r2SCAN+U gives RbFeO$_{2}$ in P2$_{1}$2$_{1}$2$_{1}$, no. 19 a magnetic moment per atom of 0.00 Bohr magnetons per atom.
DFT (r2SCAN) predicts that YIrO4 in Pc has a crystallographic density D$_{x}$ of 7.69 g/cm3 and a cohesive energy of 5.80 eV atom⁻¹.